Computed values

PET-MAD-S 1.6 (machine-learned potential) gives GeScBiS2Te2 [Imm2, no. 44] (3 + 3 superlattice) a formation energy from the elements of -0.7 eV per atom.

DFT-PBEsol predicts that HfNi2Si2 [I4/mmm, no. 139] has a formation energy from the elements of -0.8 eV per atom.

DFT-r2SCAN gives ScTiRuCo [P4mm, no. 99] a formation energy from the elements of -0.6 eV per atom.

DFT-r2SCAN predicts that ordered Zr0.5Ti0.5Te [P-6m2, no. 187] (3 + 3 superlattice) has a formation energy from the elements of -0.9 eV per atom.

MACE-MPA-0 (machine-learned potential) gives CrFeCoRu [Pmm2, no. 25] (2 + 2 superlattice) a formation energy from the elements of 0.1 eV per atom.

RPA@r²SCAN gives AuIn [P63/mmc] a formation energy from the elements of -0.2 eV per atom. As measured, AuIn (phase not stated) has a formation enthalpy of -10.8 kcal/mol (298.15 K).

DFT-PBEsol predicts that MnRhCoAl [F-43m, no. 216] has a formation energy from the elements of -0.5 eV per atom.

DFT-r2SCAN gives RhIn2 [Fm-3m, no. 225] a formation energy from the elements of -0.4 eV per atom.

revTPSS predicts that L12 TiIr3 [Pm-3m] (remark: doubtful: it includes the strain energy of another functional's geometry) has a formation energy from the elements of -0.7 eV per atom.

DFT-PBEsol gives TiIr2 [C2/m] a formation energy from the elements of -0.7 eV per atom.

PET-OMAD-S (machine-learned potential) gives Sr3Pb3N2Bi2 [P-6m2, no. 187] (1 + 1 superlattice) a formation energy from the elements of -0.4 eV per atom.

TPSS gives FeNi2W [P4/mmm, no. 123] (remark: doubtful: it includes the strain energy of another functional's geometry) a formation energy from the elements of 0.0 eV per atom.

DFT-HSE06 predicts that Y2RuZnB [P4/mmm, no. 123] (remark: doubtful: it includes the strain energy of another functional's geometry) has a formation energy from the elements of -0.4 eV per atom.

DFT-PBEsol gives Ti6AlSn [P-6m2, no. 187] (1 + 1 superlattice) a formation energy from the elements of -0.3 eV per atom.

DFT-PBEsol predicts that Pd2AlCu [Pmma, no. 51] (2 + 2 superlattice) has a formation energy from the elements of -0.6 eV per atom.

DFT-r2SCAN predicts that Ti3Al [Pmmn, no. 59] has a formation energy from the elements of -0.3 eV per atom. Experiment gives Ti3Al (P63/mmc) a formation enthalpy of -101.2 kJ/mol, or -0.26222 eV/atom (from fcc Al and alpha-Ti).